Crystal, Symmetry, System, Functional, Result
molybdenum(III) oxide, R3̄c, +1.5% uniaxial strain along [11-20], DFT-r2SCAN, lowest Γ-point phonon frequency excluding acoustic modes (imaginary reported as negative) 236.0 cm-1
PdIr, P4/mmm, -, N12, lowest Γ-point phonon frequency excluding acoustic modes (imaginary reported as negative) 168.1 cm-1
TiNb₂C₃, Immm, -, PBEsol+DMFT, largest screened d-shell local moment in the paramagnetic phase 0.042 Bohr magnetons; largest equal-time local magnetic moment of any d shell 1.649 Bohr magnetons; ratio of the quasiparticle effective mass to the band mass 1.060
CuSr₂, I4/mcm, on the lattice of Sr2Au, LDA (VWN), N(E) within ~0.2 eV of E_F 0.868 states/eV per atom
Cd₂Pt₄Y₃Ca, C2, -, DFT (LDA), N(E) within ~0.2 eV of E_F 0.555 states/eV per atom
GaCaBa, P4/nmm, -, DFT-PBEsol, mean atomic volume 33.9 Å3/atom
InAl₂Y₆Mg₃, Immm, -, DFT-r2SCAN, longest Mg–X distance (X = first-shell neighbor) 3.233 Å
Ag₂HgSiS₄, I4̄2m, -, DFT-PBEsol, conduction-band effective mass 0.13 m0
GaAsO₃, R3m, -, r2SCAN+D3(BJ)-ATM, ΔE_f -1.61 eV/atom
ScK₂SbTe₄, P2/m, -, DFT-r2SCAN, average distance from Te to its 3 nearest neighbors 3.029 Å
W2TiSi2C5, R3m, +2% uniaxial strain along [0001], HSE12s+SOC, computed bandgap energy 0.00 eV
Hg₃CdS₄, R3m, at 0.5 GPa, DFT-HSE06, computed bandgap energy 0.71 eV